Computed values

r2SCAN+rVV10 predicts that the reaction O-WF5* + AcOH → O-WF4(OAc)* + HF (co-reactant's ligand exchange; following O-H* + WF6 → O-WF5* + HF; the grafted W is bonded to one O of the surface) on (101) face of α-cristobalite (SiO2) bearing 4.9 single silanols (≡Si–OH) per square nanometre (calculated in a cell of 1.63 square nanometers) (remark: this method missed its lab check on barriers; a lower path may exist) has an E_act (adsorbed reactants → TS) of 1.04 eV, a transition-state energy relative to the separated reactants of 0.07 eV, a transition-state energy relative to the adsorbed products of 0.46 eV and an overall E_a (max. rise from any state to a later state, incl. desorption) of 1.19 eV.